CaZrO3 (010) [Pnma]/Al (100) [Fm-3m] interface; r²SCAN+rVV10 (remark: this method missed its lab check); bulk static εzz of the film material (z along the film normal) 49.4; optical dielectric constant of the film's bulk crystal along the film normal 4.23
Ga2O3 (0001) [R-3c]/TiAl (101) [P4/mmm] interface; r²SCAN+rVV10 (remark: this method missed its lab check); bulk static εzz of the film material (z along the film normal) 17.9; optical dielectric constant of the film's bulk crystal along the film normal 3.95
Y2SiO5 (20-1) [C2/c]/phosphorene interface, which rearranged; r²SCAN+rVV10 (remark: this method missed its lab check); bulk static εzz of the film material (z along the film normal) 10.8; optical dielectric constant of the film's bulk crystal along the film normal 3.33
CaF2 (111) [Fm-3m]/TiAl (001) [P4/mmm] interface; r²SCAN+rVV10 (remark: this method missed its lab check); bulk static εzz of the film material (z along the film normal) 7.05; optical dielectric constant of the film's bulk crystal along the film normal 2.20